When an In atom (bonded to 5 O; 3.73 Å from the defect) at interstitial H (charge -1; as H on metal; nearest metals Zn at 1.7 Å, Zn at 1.8 Å, Zn at 3.5 Å, Ga at 3.6 Å and In at 3.7 Å) in reduced-density amorphous InGaZnO<sub>4</sub> (ρ = 5.24 g cm⁻³) is calculated with r2SCAN (remark: such values missed their lab check, which had only other elements; a learned potential made the glass; usually not the lowest form at this charge; includes a lasting rearrangement of the glass), the C_Q(¹¹⁵In) is 219 MHz and the asymmetry parameter η of the electric field gradient tensor is 0.21.